Simulation summary

compound	space group	theory	largest atomic spin magnetic moment [μB]
Sr3TiRuO7	No. 107	HSE06	1.262
TiVO4	P21/m	MS1	0.987